Simulation summary

At the r²SCAN ΔSCF on r²SCAN+rVV10 geometries level, an F atom (in F5Mo; bonded to Mo, and to Hf of the surface) of reacted MoF6 (split into F5MoO (with O from the slab, on Hf) and F (on Hf)) on HfO2(001) (monoclinic, hydroxylated, bridging OH at 7.6 nm⁻²) (coverage = 0.95/nm2) (remark: its lab check passed, but had no case like this; other products may be lower) shows a BE(F 1s) relative to E_vac of the surface prior to adsorption (single-line experimental calibration) of 689.93 eV. According to r²SCAN ΔSCF on r²SCAN+rVV10 geometries, an F atom (in C5HF6O2; bonded to C; one of 6 alike) of reacted hexafluoroacetylacetone (enol) (split into C5HF6O2 (on Zn) and H (on O)) on fluorinated hexagonal (wurtzite) ZnO(10-10) with a surface F density of 11.9 nm⁻² (coverage = 0.75/nm2) (remark: its lab check passed, but had no case like this; the surface is metastable, as it has a lower form; other products may be lower) has a BE(F 1s) relative to E_vac of the surface prior to adsorption (single-line experimental calibration) of 693.97 eV.